Simulation summary

| Crystal | Symmetry | Case | Method | Result | experiment |
|---|---|---|---|---|---|
| S6Te2TiW3 | #44 | - | rVV10 | electronic density of states near the Fermi level (within about 0.4 eV) 0.410 states/eV per atom | - |
| MnCu2Zn | P4/mmm | -0.5% biaxial strain in the (001) plane | DFT (PBEsol) | electronic density of states near the Fermi level (within about 0.4 eV) 0.634 states/eV per atom; maximum atom-resolved spin moment 3.147 μB; total energy per atom referenced to zero strain 0.174 meV atom⁻¹; mean in-plane stress σ_∥ (positive = tensile) -0.210 GPa | - |
| CuLa2O4 | #64 | (001) biaxial strain, ε = +1% | DFT (PBEsol) | electronic density of states near the Fermi level (within about 0.4 eV) 0.153 states/eV per atom; total energy per atom referenced to zero strain 1.592 meV atom⁻¹; mean in-plane stress σ_∥ (positive = tensile) 2.054 GPa | - |
| Y5Rh2O12 | C2/m | at 4 GPa | DFT (PBEsol) | electronic density of states near the Fermi level (within about 0.4 eV) 0.411 states/eV per atom; spin polarisation near the Fermi level -23.08 % | - |
| Nb3CrC2N2 | P3m1 | spins alternating (0001) planes | DFT (PBEsol) | electronic density of states near the Fermi level (within about 0.4 eV) 0.507 states/eV per atom; maximum atom-resolved spin moment 1.575 μB; energy difference ΔE relative to the ferromagnetically initialised solution 5.94 meV per Cr atom | - |
| Cd4MnRh2 | #123 | - | DFT (PBEsol) | electronic density of states near the Fermi level (within about 0.4 eV) 0.550 states/eV per atom; Hill-averaged shear modulus G_H 31.01 GPa; VRH Young's modulus 85.21 GPa; elastic stiffness constant C11 167.6 GPa; elastic stiffness constant C12 61.21 GPa; elastic stiffness constant C13 106.7 GPa | - |
| CrNb15 | #65 | - | SOGGA | electronic density of states near the Fermi level (within about 0.4 eV) 1.358 states/eV per atom | - |
| GeInTe4 | #36 | 1.5 GPa | r2SCAN+rVV10 | electronic density of states near the Fermi level (within about 0.4 eV) 0.465 states/eV per atom | - |
| Al8Ta2W | #12 | ε_[001] = -1%, uniaxial | OFR2 | electronic density of states near the Fermi level (within about 0.4 eV) 0.382 states/eV per atom | - |
| NiSi3Sr2 | #189 | - | r2SCAN meta-GGA | electronic density of states near the Fermi level (within about 0.4 eV) 0.311 states/eV per atom | - |
| Pd2Si2U | #139 | +3.6% biaxial (001) strain at constant perpendicular cell length | r2SCAN meta-GGA | electronic density of states near the Fermi level (within about 0.4 eV) 1.002 states/eV per atom; maximum atom-resolved spin moment 2.463 μB; total energy per atom referenced to zero strain 61.84 meV atom⁻¹; mean in-plane stress σ_∥ (positive = tensile) 8.952 GPa | unstrained Pd2Si2U (ThCr2Si2 type, I4/mmm): ordered moment 2 μB (for U) |
| BMnPb | #11 | 90° spiral magnetic order | DFT-LDA | electronic density of states near the Fermi level (within about 0.4 eV) 0.854 states/eV per atom; maximum atom-resolved spin moment 1.839 μB; energy relative to the solution from a ferromagnetic initial guess 67.97 meV per Mn atom | - |